Simulation summary

| crystal | symmetry | theory | volume per atom [A^3/atom] |
|---|---|---|---|
| KNaHf$_{2}$O$_{5}$ | Cmcm, orthorhombic | r²SCANh | 14 |
| CsAg2F7 | Cmce | r²SCAN | 16 |
| Ti3Te4 | C2/m | GGA-PBE | 24 |
| YIrPtGa$_{2}$ | P4/nmm, tetragonal | GGA-PBE | 19 |
| MgCuSi | Pnma, orthorhombic | r²SCAN | 15 |
| RbVF4 | P4/mbm | r²SCAN+U | 15 |
| Ta$_{7}$Co$_{3}$ | P6/mmm, hexagonal | r²SCAN | 16 |
| Nb$_{2}$NS | P6$_{3}$/mmc, hexagonal | r²SCAN+rVV10 | 14 |
| Rb2PdI5 | C2/m | r²SCAN | 44 |
| K$_{2}$NiSe$_{2}$ | Immm, orthorhombic | r²SCAN+rVV10 | 25 |
| Ni7V2O11 | Cm | r²SCAN+U | 10 |
| CeYb$_{4}$O$_{5}$ | R$\bar{3}$m, rhombohedral | r²SCAN+U | 14 |